Task: estimate the PW91 result for the BaPb (010) surface (space group Cmcm) (film thickness 12.9 Å) (remark: doubtful: it includes the strain energy of another functional's geometry).
Answer: surface energy 0.26 J/m2

Q: What does PBE0@PBE give for a sheet of AuBr (space group P42/ncm) (1 layer)?
A: The electron affinity is 2.58 eV.

Q: What does DFT-PBE give for ordered In0.5Ga0.5As0.5Sb0.5 (space group P3m1)?
A: The density of states within about 0.4 eV of the Fermi level is 0.100 states/eV per atom.

Q: What does r2SCAN+rVV10 give for Mn2NF (space group R-3m) (remark: not the ground state)?
A: The density of states within about 0.4 eV of the Fermi level is 0.358 states/eV per atom, the spin polarisation near the Fermi level is -2.87 % and the largest spin moment on one atom is 3.969 μB.

Q: What does DFT-PBE give for neutral antisite Ge on the Si sublattice (Ge_Si) in ordered Si0.5Ge0.5 (space group Cmc2_1) (32-atom supercell at +2.4% equibiaxial strain parallel to (10-10), Ge-rich growth conditions) (remark: doubtful: it includes the strain energy of another functional's geometry)?
A: The formation energy is 0.05 eV.

Q: What does AM05 give for neutral antisite Zr on the Rh sublattice (Zr_Rh) in Zr2Rh (space group I4/mcm) (calculated in a cell of 24 atoms)?
A: The density of states within about 0.4 eV of the Fermi level is 1.261 states/eV per atom.

Q: What does DFT-PBEsol give for PbSiGe2 (space group P-4m2)?
A: The volume is 25.8 Å³/atom.

Task: estimate the HSE06@PBE result for a neutral vacant Al site (Va_Al) (5-fold site) in alpha-aluminium sulfide (calculated in a cell of 30 atoms).
Answer: computed widest gap near the Fermi level 1.751 eV, computed gap between filled and empty levels 1.112 eV, net spin moment of the cell 1 μB and largest spin moment on one atom 0.269 μB
Experiment gives undoped Al2S3 (P61) a band gap of 4.1 eV.

Q: What does DFT (r2SCAN) give for the SnSi5 (010) surface (space group Imm2) (slab thickness 5.9 Å, H-passivated)?
A: The surface energy relative to the bulk and H2 molecules is 0.143 J/m².

Q: What does PBE+D3(BJ) give for a neutral vacant C site (Va_C) (site 2 of 4) in ordered Ge0.5Si2Sn0.5C2 (space group Cm) (calculated in a cell of 30 atoms)?
A: The density of states within about 0.4 eV of the Fermi level is 0.254 states/eV per atom.

Task: estimate the DFT (LDA) result for the ZrGaH3 (001) surface (space group Cmcm) (film thickness 8.2 Å).
Answer: work function 4.61 eV

Q: What does DFT-PBE give for Si2CGe (space group Pmc21)?
A: The formation energy is 0.19 eV/atom.

Q: What does DFT (r2SCAN) give for the B1 lead telluride (110) surface (film thickness 4.6 Å)?
A: The ionization potential is 4.96 eV.
As measured, PbTe (Fm-3m) has an ionisation energy of 5 eV (sum of gap and electron affinity).

Task: estimate the DFT-PBE result for the Ba2CuO3 (010) surface (space group Immm) (film thickness 8.2 Å).
Answer: computed band gap 0.73 eV

Q: What does DFT-PBE give for a neutral vacant Ga site (Va_Ga) (site 2 of 4) in InGa4AlN6 (space group P3m1) (calculated in a cell of 36 atoms)?
A: The net spin moment of the cell is 3.001 μB and the largest spin moment on one atom is 0.485 μB.

Q: What does DFT-PBEsol give for the (11-20) surface of LiInS2 (space group R3m) (3.8 Å film)?
A: The ionization potential is 6.42 eV.

Task: estimate the rev-vdW-DF2 result for the Nb2Mo3 (100) surface (space group C2/m) (film thickness 13.0 Å).
Answer: surface energy 3.20 J/m2

Q: What does optB88-vdW give for a Hg substitutional on Na (Hg_Na) (site 3 of 3) in Na3BiO4 (space group P2/c) (1-in-12 replacement) (remark: doubtful: it includes the strain energy of another functional's geometry)?
A: The substitution energy is 2.75 eV.

Q: What does MACE-MPA-0 (machine-learned potential) give for the (11-20) surface of TiWTaC3 (space group P3m1) (6.2 Å film)?
A: The surface energy is 2.68 J/m2.

Task: estimate the DFT-PBE result for the thortveitite-type copper(II) pyrophosphate (110) surface (film thickness 5.2 Å).
Answer: surface energy 0.32 J/m2

Task: estimate the DFT-PBEsol result for Bi substituting for Te in a sheet of MoSTe (1 in 12) (remark: doubtful).
Answer: work function 5.79 eV

Task: estimate the CHGNet 0.3.0 (machine-learned potential) result for Y2TaNbO7N (space group P1) (pair in the far arrangement).
Answer: interaction energy of the pair (negative for attraction) 0.200 eV

Q: What does SevenNet-l3i5 (machine-learned potential) give for Ta2NbSi9C12 (space group P31m)?
A: The volume is 11.3 Å³/atom.

Q: What does DFT (r2SCAN) give for an I substitutional on Te (I_Te) (site 3 of 7) in ordered MoSe0.25Te1.75 (space group P3m1) (1-in-21 replacement) (remark: doubtful: it includes the strain energy of another functional's geometry)?
A: The substitution energy is 1.03 eV.

Task: estimate the DFT-PBE result for a Cr substitutional on Zn (Cr_Zn) in B1 zinc oxide (1-in-16 replacement).
Answer: lattice constant a 4.352 Å, mean distance from the doped site to its 6 nearest neighbours 2.054 Å and change in volume per atom 0.995 %

Task: estimate the rev-vdW-DF2 result for a 2D form of 2H-tungsten ditelluride (1-layer slab).
Answer: electron affinity 3.78 eV

Q: What does DFT (r2SCAN) give for a neutral Hf vacancy in HfZrO4 (space group P-4m2) (24-atom cell)?
A: The net spin moment of the cell is 4 μB and the largest spin moment on one atom is 0.647 μB.

Task: estimate the MACE-MPA-0 (machine-learned potential) result for the VGeO4 (010) surface (space group Cmmm) (film thickness 12.9 Å).
Answer: surface energy 0.51 J/m2

Task: estimate the rSCAN result for Cs3K3ZnSe4 (space group P6_3mc) (remark: doubtful: it includes the strain energy of another functional's geometry).
Answer: formation energy -1.21 eV/atom

Task: estimate the PET-OMat-S (machine-learned potential) result for the ordered Hg0.5Mg0.5S (110) surface (space group P4/mmm) (film thickness 8.0 Å).
Answer: surface energy 0.24 J/m2

Task: estimate the HSEsol result for a Ta substitutional on W (Ta_W) in tetragonal strontium tungstate (1-in-4 replacement).
Answer: computed widest gap near the Fermi level 4.867 eV, computed gap between filled and empty levels 0.327 eV, net spin moment of the cell 1 μB and largest spin moment on one atom 0.336 μB

Q: What does DFT (r2SCAN) give for the (11-20) surface of CuPt-ordered In2AsSb (space group R3m) (8.9 Å film)?
A: The surface energy is 0.45 J/m2.